MgGa2GeO6 [C2/c] by r²SCAN -> number of electrons in occupied 4p states per Ge atom 1.0, centroid of the occupied Ge 4p PDOS (E_VBM = 0) -4.39 eV, number of electrons in occupied 2p states per O atom 5.0, centroid of the occupied O 2p PDOS (E_VBM = 0) -2.59 eV